Calculated properties

Na2Ga2GeS6 (space group Fdd2), (130) surface; r²SCAN (remark: perhaps lowered by a distortion); E_surf 0.57 J/m^2
Sc3VN4 (space group No. 65), (010)-oriented surface; r²SCAN; E_surf 1.38 J/m^2